Calculated properties

r²SCAN run on CrZn₁₅Ge₁₆P₃₂ (space group I4̄) (remark: the magnetic order is undecided) finished: net magnetic moment μ = 0.06 μ_B/atom
r²SCAN run on HoNiGa₂(170) surface (space group Cmcm), NSP calculation finished: surface energy per unit area = 1.47 J/m²
r²SCAN run on Ta₂W₄Mo(112̄0) surface (space group R3̄m) finished: work function = 4.76 eV
a search for surface states (r²SCAN+rVV10) run on Ag3TeS (space group P21/c) (remark: may differ on a face or cut of like energy; a narrow gap among heavy atoms, without spin-orbit coupling) finished: calculated portion of the bandgap spanned by surface states = 0.41 eV
r²SCAN run on Al2BiP (space group I-42d) finished: calculated density = 4.77 g cm⁻³, energy relative to the most stable decomposition products = 59 meV atom⁻¹, cohesive energy = 3.53 eV per atom
r²SCAN run on Ta₄NbOs₃ (space group Pmmm) finished: calculated density = 17.65 g cm⁻³, energy relative to the most stable decomposition products = 47 meV atom⁻¹, cohesive energy = 8.19 eV per atom, DOS(E_F) = 0.42 per eV per atom
r²SCAN run on LiBa2ScO4 (space group P4/mmm), (001) surface finished: work function = 1.94 eV
r²SCAN run on LaTa2N4 (space group Cmcm), neutral N vacancy, N-rich finished: defect formation energy = 2.68 eV